| Formula | Space group | System | Method | Result |
|---|---|---|---|---|
| Ge3Sn11 | R3m | - | rev-vdW-DF2 | density of states within about 0.4 eV of the Fermi level 0.138 states/eV per atom |
| Mg3Sc6Hf2Ti | Cmmm | - | HSE06 | density of states within about 0.4 eV of the Fermi level 0.712 states/eV per atom; highest zone-centre vibration of the computed cell 250.3 cm⁻¹; energy of mixing from MgSc2Hf and MgSc2Ti in the P4/mmm structure 6.715 meV/atom |
| ordered HfS0.25Se1.25Te0.5 | Pm | - | LDA | density of states within about 0.4 eV of the Fermi level 0.376 states/eV per atom |
| VMo3Cu4Al4 | I4mm | - | HSE06 | density of states within about 0.4 eV of the Fermi level 0.319 states/eV per atom |
| HgSnBi2 | I-42d | - | TASK | density of states within about 0.4 eV of the Fermi level 0.144 states/eV per atom |
| Sr2PdGa3 | P-6m2 | - | r²SCAN | density of states within about 0.4 eV of the Fermi level 0.553 states/eV per atom |
| ordered Sr0.5Ca0.5InSn4 | C2/m | - | r²SCAN | density of states within about 0.4 eV of the Fermi level 0.405 states/eV per atom; highest zone-centre vibration of the computed cell 140.9 cm⁻¹; energy of mixing from SrInSn4 and CaInSn4 in the Immm structure 3.248 meV/atom |
| SrNi2Si2N | Fmmm | - | vdW-DF3-opt1 | density of states within about 0.4 eV of the Fermi level 0.353 states/eV per atom |
| VSnO4 | I4_1md | - | PBEsol | density of states within about 0.4 eV of the Fermi level 0.345 states/eV per atom; spin polarisation near the Fermi level 96.43 %; shear modulus (Hill average) 92.76 GPa; Young's modulus (Hill average) 243.0 GPa; highest zone-centre vibration of the computed cell 739.3 cm⁻¹; largest spin moment on one atom 0.862 μB |
| HfTa5C6 | P-3m1 | - | PBEsol | density of states within about 0.4 eV of the Fermi level 0.292 states/eV per atom; shear modulus (Hill average) 221.4 GPa; Young's modulus (Hill average) 542.2 GPa; elastic constant C11 607.2 GPa; elastic constant C12 166.9 GPa; elastic constant C13 208.8 GPa |
| WNb3Se4Te4 | P3m1 | - | r2SCAN+rVV10 | density of states within about 0.4 eV of the Fermi level 0.623 states/eV per atom |
| NbV3Ni8 | Immm | +0.5% biaxial strain in the (001) plane | LDA | density of states within about 0.4 eV of the Fermi level 0.790 states/eV per atom |